Simulation summary

GdY₃Cu₂O₈ (Amm2, No. 38) by MACE-MPA-0 (machine-learned potential) (remark: doubtful: the cell and its end members may not have kept one structure) → mixing enthalpy with respect to I4/mmm Gd₂CuO₄ and I4/mmm Y₂CuO₄ -0.684 meV/atom